First-principles data

Formula & Space group & Case & Method & Result \\
\hline
Sb$_{3}$Se$_{2}$ & R$\bar{3}$m & -2.4% biaxial strain in the (0001) plane & LDA & DOS within ~0.2 eV of E$_{F}$ 0.558 states/eV per atom; half-trace of the in-plane stress tensor (compression negative) -1.708 GPa \\
PbSi$_{3}$ & Fmm2 & - & vdW-DF2 & DOS within ~0.2 eV of E$_{F}$ 0.048 states/eV per atom \\
Si$_{2}$CGe & Fmm2 & - & WC & DOS within ~0.2 eV of E$_{F}$ 0.064 states/eV per atom \\
PtSeTe & C2/m & - & LDA & DOS within ~0.2 eV of E$_{F}$ 0.395 states/eV per atom \\